Calculated properties

PET-OMat-S (machine-learned potential) run on rhombohedral K4ZnP2 [R-3m, No. 166], neutral P vacancy, under +1% of biaxial strain in the (0001) plane, 28-atom cell, from the pure elements finished: defect formation enthalpy ΔHf = 2.2 eV
PBE run on tetragonal Lu2CdS4 [I41/amd, No. 141], neutral S vacancy, 28-atom cell, from the pure elements (remark: doubtful: it includes the strain energy of another functional's geometry) finished: defect formation enthalpy ΔHf = 3.0 eV